DFT results

## Zr2Ni2GaSb (zirconium nickel gallium antimonide) (space group Fdd2), Sc_{Zr}, sublattice concentration 1/8
r²SCAN results
lattice parameter a: 8.505 angstrom
b: 8.481 angstrom
c-axis length: 12.00 angstrom
average distance from the dopant site to its 10 nearest neighbors: 2.844 angstrom
ΔV/V (per-atom volumes): 0.191 %

## YVO4 (yttrium vanadium oxide) (space group I41/amd), Cd_{V}, sublattice concentration 1/6
r²SCAN results
lattice parameter a: 7.190 angstrom
c-axis length: 6.361 angstrom
average distance from the dopant site to its 4 nearest neighbors: 2.015 angstrom
ΔV/V (per-atom volumes): 2.990 %

## NaCuZrTe3 (sodium copper zirconium telluride) (space group Pnma), Sb_{Te} (next to 2 Na and 3 Zr), sublattice concentration 1/24
r²SCAN results
lattice parameter a: 14.78 angstrom
b: 4.083 angstrom
c-axis length: 11.04 angstrom
average distance from the dopant site to its 5 nearest neighbors: 3.022 angstrom
ΔV/V (per-atom volumes): -0.164 %

## Cs2ZnSnTe4 (cesium zinc tin telluride) (space group I-42m)
HSE06 results
lattice parameter a: 9.260 angstrom
c-axis length: 7.386 angstrom
crystallographic density Dx: 5.035 g/cm3
average nearest-neighbor distance: 2.979 angstrom
mean interatomic distance between tellurium and its 2 nearest neighbouring atoms: 2.752 angstrom